DFT results

We ran r²SCAN on PbBi2O3(TeO3) (space group Cmc21) and found that its ion-clamped dielectric constant (r²SCAN) is 5.74.
We ran PBEsol, Reuss's bound at 300 K on zinc-blende CRu and found that its BR (300 K, PBEsol) is 277 GPa.
When CaHfO3 (space group R3c) is calculated with G₀W₀@r2SCAN (with r2SCAN's spin-orbit coupling added), the minimum vertical band gap from one-shot GW with spin-orbit coupling is 7.06 eV and the computed difference between the direct and fundamental band gaps (G0W0+SOC) is 0.04 eV.
We ran r2SCAN+rVV10, for the best-conducting or the mean polarisation on hexagonal Li₄Si₃Zn₅ (space group P6̄m2) and found that its lowest plasmon resonance energy (max-conductivity or avg. polarization) is 14.12 eV.
When hexagonal Ge₂Sb₂Te₅ (space group P3̄m1) is calculated with r2SCAN+D4, the R(633 nm) is 67 %, the flat-surface solar absorptance is 35 % and the luminous transmittance T_lum at a film thickness of 10 nm is 9 %.
When rhombohedral SSb₂Se₂ (space group R3̄m) is calculated with rev-vdW-DF2, the formation energy per atom is -0.28 eV/atom.
When cubic Ge₇In (space group P4̄3m) is calculated with r²SCAN, the volume per atom is 24.4 Å3/atom.
We ran r²SCAN on orthorhombic Bi₂F₈O₄Pb₅ (space group Imm2) and found that its ion-clamped dielectric constant (r²SCAN) is 4.40.